With HSE06, we obtain for the trigonal Ga₂Al₂NP₃ (112̄0) surface (P3m1) (film thickness 5.5 Å) (remark: doubtful: it includes the strain energy of another functional's geometry) a γ_surf of 0.66 J/m2. With HSE06, we obtain for the (11-20) surface of PdNiCu2 (R-3m) (7.8 Å film) (remark: doubtful: it includes the strain energy of another functional's geometry) a γ_surf of 1.46 J/m2. With optB88-vdW, we obtain for the orthorhombic NbSn (0 0 1) surface (Cmcm) (film thickness 4.4 Å) (remark: doubtful: it includes the strain energy of another functional's geometry) a γ_surf of 1.51 J/m2. With PET-OMat-S (machine-learned potential), we obtain for the trigonal ZnHfN₂ (112̄0) surface (P3m1) (film thickness 4.8 Å) a γ_surf of 1.61 J/m2.